First-principles data

When MnRhBi (space group F-43m) is calculated with DFT-PBEsol, the magnetic moment is 1.17 μB per atom.